According to r2SCAN+rVV10, TaSi2(10−11) with a Pd(111) overlayer (remark: this method failed its lab check) has a work of separation of 4.33 J m-2, a work of adhesion (capped at twice the metal surface energy) of 3.78 J m-2 and a wetting angle θ of 0 degrees.
According to r2SCAN+rVV10, InGaAs2(100) (P-4m2) [zincblende (110)] covered by TaO2(110) (P42/mnm) (remark: this method failed a lab check: work of separation) has a work of separation of 0.86 J m-2.
At the r2SCAN+rVV10 level, SiGe(110) (F-43m) covered by Ti8Se3(001) (C2/m) (remark: this method failed a lab check: work of separation) shows a work of separation of 2.63 J m-2.
According to r2SCAN+rVV10, WP2(010) (Cmc21) covered by Ti6Ge5(010) (Ibam) has a work of separation of 2.64 J m-2, a minimum atom–atom distance between film and substrate of 2.20 Å and a contact potential across the interface of -1.15 eV.
At the r2SCAN+rVV10 level, CdGeAs2(110) (I-42d) covered by AgAlSe2(110) (I-42d) shows a work of separation of 1.16 J m-2, a d_min across the interface of 2.42 Å and an interface dipole of 0.22 eV.
According to r2SCAN+rVV10, Pm-3m MgAu(110) on P-4m2 InGaP2(112) [zincblende (110)] (remark: this method failed a lab check: work of separation) has a work of separation of 1.32 J m-2.
At the r2SCAN+rVV10 level, HfO2(110) (Fm-3m) covered by ScAl3N4(010) (Cm) [wurtzite (11-20)] shows a work of separation of 1.99 J m-2, a minimum atom–atom distance between film and substrate of 1.78 Å and an interface dipole of 0.58 eV.
At the r2SCAN+rVV10 level, CuInSe2(110) (I-42d) covered by Cu(110) (Fm-3m) (remark: this method failed a lab check: work of separation) shows a work of separation of 1.52 J m-2.